[PBEsol] Ag₂Ti₃TeP₆O₂₄ [R3, No. 146], neutral P vacancy defect (site 2 of 2), 36-site supercell, all Δμ = 0 relative to the elemental phases: formation energy = 12.5 eV
[AM05] CsSrGa4H4 [P2/m], neutral C interstitial, 40-atom cell, from the pure elements (remark: doubtful: it includes the strain energy of another functional's geometry): formation energy = 2.1 eV
[LDA] ordered Sn₀.₂Si₀.₈C [P3m1, No. 156], neutral Si vacancy defect (site 4 of 4), 30-site supercell, all Δμ = 0 relative to the elemental phases (remark: doubtful: it includes the strain energy of another functional's geometry): formation energy = 7.9 eV
[MACE-MPA-0 (machine-learned potential)] ZrTiSe2Te2 [P2/m], neutral Zr-on-Ti antisite, under -0.8% of biaxial strain in the (001) plane (on the ordered crystal's own axes), 24-atom cell, from the pure elements (remark: doubtful: it includes the strain energy of another functional's geometry): formation energy = -0.2 eV